Computed values

We ran PET-OMAD-S (machine-learned potential) on orthorhombic BaPt2CuAgAu (space group Cccm) (m/n superlattice, m = 1, n = 1) and found that its K0 is 106 GPa. When Nb6GeSb (space group P-4m2) (2 + 2 superlattice) is calculated with GGA-PBEsol, the K0 is 189 GPa. When orthorhombic Mn2CoNi (space group Cmmm) is calculated with MEAM (force field), the K0 is 167 GPa. We ran PET-OMat-S (machine-learned potential) on trigonal ordered Ba0.5Sr0.5MgPH (space group P3m1) (m/n superlattice, m = 1, n = 1) and found that its K0 is 39 GPa. When triclinic Sr2Li2BiSbTe6 (space group P-1) (m/n superlattice, m = 2, n = 2) is calculated with PET-OMAD-S (machine-learned potential), the K0 is 31 GPa. We ran PET-OMat-S (machine-learned potential) on Y2FeAg (space group P4/mmm) and found that its K0 is 71 GPa. We ran SevenNet-l3i5 (machine-learned potential) on monoclinic La2SeSF2 (space group P2_1/m) (m/n superlattice, m = 2, n = 2) and found that its K0 is 90 GPa. We ran PET-OMat-S (machine-learned potential) on tetragonal ordered Ta0.5Nb0.5Fe2Pt (space group P4/mmm) (m/n superlattice, m = 1, n = 1) and found that its K0 is 90 GPa. We ran EAM (force field) on rhombohedral Mg2PtCu3 (space group R-3m) (remark: doubtful: it relaxed to a cell whose proportions differ from the given one's by over 8%) and found that its K0 is 103 GPa. When Co4PdPtNi6 (space group P3m1) (1 + 1 superlattice) is calculated with EAM (force field), the K0 is 174 GPa. When CoCuNiSi3 (space group R3m) is calculated with PET-OMat-S (machine-learned potential), the K0 is 150 GPa. We ran HSE on orthorhombic AgGaSeS (space group Pmm2) (m/n superlattice, m = 1, n = 1) and found that its K0 is 60 GPa.